Calculated properties

According to scalar-relativistic r²SCAN, the isolated neutral Ne–Tc diatomic system (lowest electronic state found) has an energy spacing of the two most stable electronic configurations identified at an interatomic distance of 0.9 Å of 0.78 eV, an energy spacing of the two most stable electronic configurations identified at an interatomic distance of 1 Å of 0.81 eV, an energy spacing of the two most stable electronic configurations identified at an interatomic distance of 1.1 Å of 0.37 eV, an energy spacing of the two most stable electronic configurations identified at an interatomic distance of 1.2 Å of 0.71 eV, an energy spacing of the two most stable electronic configurations identified at an interatomic distance of 1.3 Å of 0.85 eV and an energy spacing of the two most stable electronic configurations identified at an interatomic distance of 1.4 Å of 0.79 eV. At the scalar-relativistic r²SCAN level, the isolated neutral Ne–W diatomic system (lowest electronic state found) shows an energy spacing of the two most stable electronic configurations identified at an interatomic distance of 0.7 Å of 0.60 eV, an energy spacing of the two most stable electronic configurations identified at an interatomic distance of 1.2 Å of 0.11 eV, an energy spacing of the two most stable electronic configurations identified at an interatomic distance of 1.3 Å of 0.38 eV, an energy spacing of the two most stable electronic configurations identified at an interatomic distance of 1.8 Å of 0.36 eV, an energy spacing of the two most stable electronic configurations identified at an interatomic distance of 2 Å of 0.23 eV and an energy spacing of the two most stable electronic configurations identified at an interatomic distance of 2.2 Å of 0.57 eV. At the scalar-relativistic r²SCAN level, a neutral K atom interacting with a second neutral K atom in vacuum (lowest electronic state found) shows an energy spacing of the two most stable electronic configurations identified at an interatomic distance of 2.4 Å of 0.83 eV, an energy spacing of the two most stable electronic configurations identified at an interatomic distance of 2.6 Å of 0.79 eV, an energy spacing of the two most stable electronic configurations identified at an interatomic distance of 2.8 Å of 0.76 eV, an energy spacing of the two most stable electronic configurations identified at an interatomic distance of 3 Å of 0.73 eV and an energy spacing of the two most stable electronic configurations identified at an interatomic distance of 3.25 Å of 0.68 eV. At the scalar-relativistic r²SCAN level, the isolated neutral F–Lu diatomic system (lowest electronic state found) shows an energy spacing of the two most stable electronic configurations identified at an interatomic distance of 0.35 Å of 0.31 eV, an energy spacing of the two most stable electronic configurations identified at an interatomic distance of 0.4 Å of 0.51 eV, an energy spacing of the two most stable electronic configurations identified at an interatomic distance of 0.45 Å of 0.62 eV, an energy spacing of the two most stable electronic configurations identified at an interatomic distance of 0.5 Å of 0.88 eV, an energy spacing of the two most stable electronic configurations identified at an interatomic distance of 0.6 Å of 0.83 eV and an energy spacing of the two most stable electronic configurations identified at an interatomic distance of 0.7 Å of 0.75 eV. According to scalar-relativistic r²SCAN, an isolated pair of neutral Mg and Hg atoms (lowest electronic state found) has an energy spacing of the two most stable electronic configurations identified at an interatomic distance of 0.25 Å of 0.97 eV, an energy spacing of the two most stable electronic configurations identified at an interatomic distance of 0.3 Å of 0.01 eV, an energy spacing of the two most stable electronic configurations identified at an interatomic distance of 0.35 Å of 0.54 eV, an energy spacing of the two most stable electronic configurations identified at an interatomic distance of 0.45 Å of 0.96 eV, an energy spacing of the two most stable electronic configurations identified at an interatomic distance of 0.5 Å of 0.45 eV and an energy spacing of the two most stable electronic configurations identified at an interatomic distance of 0.6 Å of 0.79 eV. According to scalar-relativistic r²SCAN, the isolated neutral Tc–Cd diatomic system (lowest electronic state found) has an energy spacing of the two most stable electronic configurations identified at an interatomic distance of 2.6 Å of 0.25 eV. According to scalar-relativistic r²SCAN, the isolated neutral F–Tc diatomic system (lowest electronic state found) has an energy spacing of the two most stable electronic configurations identified at an interatomic distance of 1.2 Å of 0.40 eV, an energy spacing of the two most stable electronic configurations identified at an interatomic distance of 1.3 Å of 0.28 eV, an energy spacing of the two most stable electronic configurations identified at an interatomic distance of 1.4 Å of 0.57 eV, an energy spacing of the two most stable electronic configurations identified at an interatomic distance of 1.5 Å of 0.43 eV and an energy spacing of the two most stable electronic configurations identified at an interatomic distance of 1.6 Å of 0.33 eV. At the scalar-relativistic r²SCAN level, an isolated pair of neutral Hf and Ir atoms (lowest electronic state found) shows an energy spacing of the two most stable electronic configurations identified at an interatomic distance of 1 Å of 0.13 eV, an energy spacing of the two most stable electronic configurations identified at an interatomic distance of 1.1 Å of 0.28 eV, an energy spacing of the two most stable electronic configurations identified at an interatomic distance of 1.2 Å of 0.04 eV, an energy spacing of the two most stable electronic configurations identified at an interatomic distance of 1.3 Å of 0.22 eV, an energy spacing of the two most stable electronic configurations identified at an interatomic distance of 1.4 Å of 0.49 eV and an energy spacing of the two most stable electronic configurations identified at an interatomic distance of 1.5 Å of 0.77 eV.